Calculated properties

We ran r²SCAN molecular dynamics on the recoil ejection of Hf from the surface of rearranged form of bare monoclinic HfO2(001), then modified (O replaced by 2 Cl: 2.8 per nm²) (kick along the outward normal to the Hf atom, which has 4 Hf-O and 2 Hf-Cl bonds to the surface and lies 3.39 Å below the highest atom, 1.06 nm² cell at 0 K) (remark: not checked against measurements; may be off, as the trajectory didn't conserve energy well; it passes close to another atom; from the kinematics of one elastic head-on hit from behind, so not a sputtering threshold) and found that its incident He ion energy Ei at which T_max reaches the recoil threshold is 173 eV, its incident Ne ion energy Ei at which T_max reaches the recoil threshold is 40.7 eV, its incident Ar ion energy Ei at which T_max reaches the recoil threshold is 24.8 eV, its incident Kr ion energy Ei at which T_max reaches the recoil threshold is 17.1 eV, its incident Xe ion energy Ei at which T_max reaches the recoil threshold is 15.2 eV and its min. e-beam energy for threshold recoil is 712 keV.